Task: estimate the r2SCAN+rVV10 result for bismuth palladium oxide (BiPd3O4) [Pm-3n].
Answer: mass per unit volume 9.74 g/cm³, E_compound − E_competing phases 87 meV per atom, cohesive energy (E_coh) 4.13 eV atom⁻¹ and density of states at the Fermi level 0.42 per eV per atom

Q: What does DFT (PBEsol) give for molybdenum oxide (Mo2O5) [Cmmm]?
A: The mass per unit volume is 4.99 g/cm³ and the density of states at the Fermi level is 0.31 per eV per atom.

Task: estimate the DFT (PBE) result for intermetallic YPt2Ga [Pnma].
Answer: mass per unit volume 12.28 g/cm³, E_compound − E_competing phases -7 meV per atom, cohesive energy (E_coh) 5.52 eV atom⁻¹ and density of states at the Fermi level 0.53 per eV per atom

Q: What does DFT (PBE) give for silver fluoride (Ag3F14) [I4/m]?
A: The mass per unit volume is 3.28 g/cm³, the E_compound − E_competing phases is 68 meV per atom, the cohesive energy (E_coh) is 2.06 eV atom⁻¹ and the density of states at the Fermi level is 0.92 per eV per atom.

Task: estimate the DFT (PBE) result for hafnium nickel boride (HfNi4B4) [P4_2/nmc].
Answer: mass per unit volume 8.85 g/cm³, E_compound − E_competing phases 118 meV per atom, cohesive energy (E_coh) 6.02 eV atom⁻¹ and density of states at the Fermi level 0.50 per eV per atom

Task: estimate the r2SCAN+rVV10 result for LiHgPO4 [P-421m].
Answer: mass per unit volume 5.95 g/cm³, E_compound − E_competing phases -4 meV per atom and cohesive energy (E_coh) 4.45 eV atom⁻¹

Q: What does DFT (r2SCAN) give for europium copper beryllium silicide (EuCuBeSi2) [I-4m2]?
A: The mass per unit volume is 5.87 g/cm³, the cohesive energy (E_coh) is 4.28 eV atom⁻¹ and the density of states at the Fermi level is 0.417 per eV per atom.

Q: What does DFT (r2SCAN) give for ytterbium silver antimonide (YbAgSb) [Pnma]?
A: The mass per unit volume is 9.17 g/cm³, the E_compound − E_competing phases is -24 meV per atom, the cohesive energy (E_coh) is 3.25 eV atom⁻¹ and the density of states at the Fermi level is 0.31 per eV per atom.

Task: estimate the r2SCAN+rVV10 result for cesium titanium fluoride (CsTiF4) [P4/mmm].
Answer: mass per unit volume 4.11 g/cm³, E_compound − E_competing phases 13 meV per atom and cohesive energy (E_coh) 5.10 eV atom⁻¹

Task: estimate the DFT (r2SCAN) result for protactinium silicide (PaSi2) [P6/mmm].
Answer: mass per unit volume 8.62 g/cm³, E_compound − E_competing phases -107 meV per atom, cohesive energy (E_coh) 5.76 eV atom⁻¹ and density of states at the Fermi level 0.93 per eV per atom

Q: What does r2SCAN+D4 give for intermetallic UTi2 [R3m]?
A: The mass per unit volume is 10.06 g/cm³, the E_compound − E_competing phases is 166 meV per atom and the density of states at the Fermi level is 1.07 per eV per atom.

Task: estimate the r2SCAN+rVV10 result for lithium iron silicide (LiFeSi) [P2_1/m].
Answer: mass per unit volume 3.76 g/cm³, cohesive energy (E_coh) 3.92 eV atom⁻¹ and density of states at the Fermi level 0.429 per eV per atom

Task: estimate the DFT (r2SCAN) result for copper cadmium hafnium selenide (Cu2CdHfSe4) [I-42m].
Answer: mass per unit volume 6.26 g/cm³, E_compound − E_competing phases 104 meV per atom and cohesive energy (E_coh) 3.90 eV atom⁻¹

Task: estimate the DFT (r2SCAN) result for strontium magnesium hydride (SrMgH4) [Cmc2_1].
Answer: mass per unit volume 2.59 g/cm³, E_compound − E_competing phases -6 meV per atom and cohesive energy (E_coh) 2.63 eV atom⁻¹

Task: estimate the DFT (r2SCAN) result for strontium actinium oxide (SrAc2O4) [I-42d].
Answer: mass per unit volume 8.61 g/cm³ and cohesive energy (E_coh) 6.23 eV atom⁻¹

Task: estimate the r2SCAN+D4 result for Cl6NPSi [P-1].
Answer: mass per unit volume 2.13 g/cm³ and E_compound − E_competing phases 110 meV per atom

Q: What does DFT (r2SCAN) give for neodymium manganese nickel germanide (NdMnNiGe2) [P4/nmm]?
A: The mass per unit volume is 7.50 g/cm³, the E_compound − E_competing phases is -14 meV per atom and the density of states at the Fermi level is 0.38 per eV per atom.

Task: estimate the r2SCAN+rVV10 result for AlBSe3 [Cc].
Answer: mass per unit volume 4.54 g/cm³ and cohesive energy (E_coh) 4.16 eV atom⁻¹

Task: estimate the DFT (PBE) result for intermetallic CsMg2Au2 [I4/mmm].
Answer: mass per unit volume 6.07 g/cm³, E_compound − E_competing phases 165 meV per atom, cohesive energy (E_coh) 2.28 eV atom⁻¹ and density of states at the Fermi level 0.39 per eV per atom

Q: What does DFT (PBE) give for V4FeP3 [P6322]?
A: The mass per unit volume is 5.99 g/cm³, the E_compound − E_competing phases is 146 meV per atom, the cohesive energy (E_coh) is 5.32 eV atom⁻¹ and the density of states at the Fermi level is 0.88 per eV per atom.

Q: What does DFT (r2SCAN) give for sodium tin sulfide (Na2SnS3) [Cc]?
A: The mass per unit volume is 2.69 g/cm³ and the cohesive energy (E_coh) is 3.35 eV atom⁻¹.
When Na2SnS3 (α (low-temperature), monoclinic, C2/c) is measured, the density is 3.39 g/cm³ (experimental density).

Q: What does DFT (r2SCAN) give for tantalum nitride (Ta4N5) [I4/m]?
A: The mass per unit volume is 13.12 g/cm³, the E_compound − E_competing phases is 52 meV per atom, the cohesive energy (E_coh) is 7.47 eV atom⁻¹ and the density of states at the Fermi level is 0.16 per eV per atom.

Task: estimate the DFT (r2SCAN) result for titanium copper carbide (Ti2CuC) [P6_3/mmc].
Answer: mass per unit volume 5.51 g/cm³, cohesive energy (E_coh) 5.68 eV atom⁻¹ and density of states at the Fermi level 0.84 per eV per atom

Task: estimate the r2SCAN+rVV10 result for tantalum tungsten rhenium sulfide (Ta8W3Re5S2) [P4mm].
Answer: mass per unit volume 17.15 g/cm³, E_compound − E_competing phases 96 meV per atom, cohesive energy (E_coh) 8.12 eV atom⁻¹ and density of states at the Fermi level 0.41 per eV per atom

Q: What does r2SCAN+U give for CoSeO3·H2O [P-1]?
A: The mass per unit volume is 3.23 g/cm³.

Q: What does DFT (r2SCAN) give for intermetallic GdPtHg [P-62m]?
A: The mass per unit volume is 13.96 g/cm³, the E_compound − E_competing phases is -43 meV per atom, the cohesive energy (E_coh) is 4.29 eV atom⁻¹ and the density of states at the Fermi level is 0.63 per eV per atom.

Task: estimate the DFT (r2SCAN) result for MnCo3 [P63/mmc].
Answer: mass per unit volume 8.34 g/cm³, cohesive energy (E_coh) 4.27 eV atom⁻¹ and density of states at the Fermi level 0.87 per eV per atom

Task: estimate the DFT (r2SCAN) result for mercury tin fluoride (Hg3SnF6) [R-3].
Answer: mass per unit volume 7.75 g/cm³, E_compound − E_competing phases 3 meV per atom and cohesive energy (E_coh) 2.91 eV atom⁻¹

Q: What does DFT (r2SCAN) give for LaIrAs [I41md]?
A: The mass per unit volume is 10.14 g/cm³, the E_compound − E_competing phases is 56 meV per atom, the cohesive energy (E_coh) is 5.81 eV atom⁻¹ and the density of states at the Fermi level is 0.52 per eV per atom.

Q: What does r2SCAN+D4 give for Bi2S7Se5Y6 [Pm]?
A: The mass per unit volume is 4.64 g/cm³.

Q: What does DFT (r2SCAN) give for intermetallic Mn6Fe3NiGa2 [I-4m2]?
A: The mass per unit volume is 7.57 g/cm³, the cohesive energy (E_coh) is 3.74 eV atom⁻¹ and the density of states at the Fermi level is 0.42 per eV per atom.

Task: estimate the DFT (r2SCAN) result for barium titanium oxide (BaTiO3) [P2_1/c].
Answer: mass per unit volume 5.96 g/cm³, E_compound − E_competing phases -38 meV per atom and cohesive energy (E_coh) 6.45 eV atom⁻¹
In the lab, BaTiO3 (tetragonal, P4mm) shows a density of 6000 kg/m³, or 6 g/cm³.